Calculated properties

Compound, Symmetry, Theory, Result
Rb2SeI2Br4, #87, r²SCAN+rVV10 shifted to the HSE06 gap, refractive index at 589 nm (across c) 2.69; refractive index at 589 nm (along c) 3.55
RbAgZrSeS2, #11, r²SCAN+rVV10 shifted to the HSE06 gap, refractive index at 589 nm (at 16° from a) 2.61; refractive index at 589 nm (along b) 3.03; refractive index at 589 nm (at 37° from c) 3.11
PtSe2Br2, #12, r²SCAN+rVV10 shifted to the HSE06 gap, refractive index at 589 nm (at 21° from a) 3.47; refractive index at 589 nm (along b) 4.77; refractive index at 589 nm (at 13° from c) 5.31
C8H6AgF6N4P, #43, r²SCAN+rVV10 shifted to the HSE06 gap, refractive index at 589 nm (along a) 1.83; refractive index at 589 nm (along b) 1.83; refractive index at 589 nm (along c) 1.57